DFT results

PbMoF6 [R-3] by DFT (PBEsol) => min. optical phonon freq. at Γ (imag. as negative) 59.39 1/cm
BaMg<sub>2</sub>SeS<sub>2</sub> [No. 71], [001] axis strained uniaxially by -3% by DFT-LDA => strain energy per atom 6.497 meV atom⁻¹, σ (uniaxial, tension positive) -2.974 GPa
Hg<sub>2</sub>SnTe<sub>2</sub>Se<sub>2</sub> [No. 3], at 6 GPa by PET-OMat-S (machine-learned potential) (remark: without LO-TO splitting) => top zone-centre optical mode 212 1/cm
YAg<sub>2</sub>GaSi [No. 63] by DFT-LDA (remark: doubtful: it includes the strain energy of another functional's geometry) => energy of mixing ΔE<sub>mix</sub> (reference states: YAg<sub>2</sub>Si<sub>2</sub> and YAg<sub>2</sub>Ga<sub>2</sub>, both in space group I4/mmm) -7.768 meV atom⁻¹
Ru2RhAl3 [P4/mmm] by DFT (PBEsol) => average volume per atom 13.2 Å³ per atom
Zn<sub>6</sub>S<sub>2</sub>Te<sub>3</sub>Se [No. 1] by DFT (PBEsol) => min. optical phonon freq. at Γ (imag. as negative) 49.35 1/cm
ordered GaP<sub>0.5</sub>As<sub>0.5</sub> [No. 11] by PET-OMAD-S (machine-learned potential) => average volume per atom 21.6 Å³ per atom
AgAl<sub>4</sub> [No. 139] by DFT-LDA => average DOS within approximately ±0.2 eV of the Fermi level 0.325 states/eV per atom